Computed values

Crystal & Space group & System & Functional & Result \\
\hline
RuSi (ruthenium monosilicide) & Pm$\bar{3}$m & diffusion of interstitial C, at the highest-energy saddle point for 3D diffusion, C coordinated by 3 Si and 2 Ru & r²SCAN & nearest C–Si separation 1.76 Å; nearest C–Ru separation 1.91 Å; distance between the C atom and the closest Si site of the perfect lattice 1.40 Å; carbon hopping distance 2.06 Å \\
IrSi (iridium monosilicide) & Pnma & diffusion of interstitial C, highest TS for 3D diffusion, C coordination: 3 Si + 1 Ir, off-lattice host Si & r²SCAN & nearest C–Si separation 1.79 Å; nearest C–Ir separation 2.01 Å; distance from C to the nearest ideal Si lattice site (vacant) 1.09 Å; carbon hopping distance 0.97 Å \\
C at an interstitial site of the asymmetric (1 $\bar{5}$ 5)/($\bar{7}$ $\bar{1}$ 1) grain boundary (Σ17, 61.9°) in fluorite CoSi$_2$ & - & site ranked 97 of 107 by stability with a machine-learned interatomic potential (1 = most stable), 0.99 solute atoms/nm² & r²SCAN & shortest C-Si contact 1.75 Å; V$_{Voronoi}$(C solute) 9.5 Å3 \\